Calculated properties

low-density a-InGaZnO$_4$ (ρ = 5.53 g/cm³), In atom (neighbours O at 2.08, 2.11, 2.17, 2.17, 2.29 and 2.59 Å; nearest metal In at 3.18 Å; 5.01 Å from the defect) at an O vacancy (charge +1; the missing O was bonded to 4 In; nearest metals In at 2.2 Å, In at 2.3 Å, In at 2.5 Å, In at 2.5 Å and Ga at 3.5 Å) by LAK on r²SCAN geometries (remark: a learned potential made the glass; this form is never the stable one in HSE06) => local s spin magnetization inside the PAW sphere 0.003 electrons, n$_p$↑ − n$_p$↓ within the atomic PAW sphere 0.001 electrons, on-site d spin population (PAW sphere) 0.001 electrons